DFT results

- As4CaMg5 in P-3m1, (0001)-oriented surface, top layer a half-occupied layer of Mg, then As: DFT (r2SCAN) outer atoms move out from slab middle (Mg) -0.78 Å